Computed values

Formula, System, Functional, Result
gaseous Mo(C6H6)2, name: bis(benzene)molybdenum, ωB97M-V//ωB97X-D3(BJ), Mo 4d character of the orbital vacated on vertical ionization 85 %; H 1s character of the orbital vacated on vertical ionization 5 %; RMS radius of the orbital vacated by vertical ionization 1.5 Å
gaseous MoCpMe, name: (cyclopentadienyl)(methyl)molybdenum, ωB97M-V//ωB97X-D3(BJ), Mo 4d character of the orbital vacated on vertical ionization 82 %; C 2p character of the orbital vacated on vertical ionization 16 %; RMS radius of the orbital vacated by vertical ionization 1.5 Å
gaseous Mo(C4H6)(CO)4, name: (butadiene)tetracarbonylmolybdenum, ωB97M-V//ωB97X-D3(BJ), Mo 4d character of the orbital vacated on vertical ionization 65 %; O 2p character of the orbital vacated on vertical ionization 16 %; C 2p character of the orbital vacated on vertical ionization 14 %; RMS radius of the orbital vacated by vertical ionization 1.8 Å
gaseous MoCpH2, name: (cyclopentadienyl)dihydridomolybdenum, ωB97M-V//ωB97X-D3(BJ), Mo 4d character of the orbital vacated on vertical ionization 77 %; H 1s character of the orbital vacated on vertical ionization 10 %; C 2p character of the orbital vacated on vertical ionization 7 %; RMS radius of the orbital vacated by vertical ionization 1.4 Å